At the SevenNet-0 (machine-learned potential) level, Ga3B5N7P (P3m1) shows a volume per atom of 9 Å³/atom.

At the hybrid DFT (HSE06) level, the potassium molybdenum osmium oxide KMoOsO6 (P312) (same cell size and shape as KCrOsO6) shows a calculated band gap Eg of 1.5 eV.

At the DFT (LDA) level, the lead cadmium telluride Pb4CdTe5 (Immm) (remark: doubtful: it includes the strain energy of another functional's geometry) shows an E_form of -0.3 eV atom⁻¹.

At the PET-OMat-S (machine-learned potential) level, rock-salt YO shows a B0 of 124 GPa.

According to LAK, intermetallic NbAu (P4/mmm) has an E_form of -0.1 eV atom⁻¹.

According to hybrid DFT (HSE06), the barium strontium zirconium oxide BaSrZr3O8 (Cm) has a calculated band gap Eg of 5.5 eV.

At the rVV10 level, C4N5S3 (P-1) shows a density of electronic states g(E) within roughly 0.4 eV on either side of the Fermi level of 0.185 states/eV per atom.

At the rev-vdW-DF2 level, SiI3At (Pmn2_1) shows a volume per atom of 43 Å³/atom.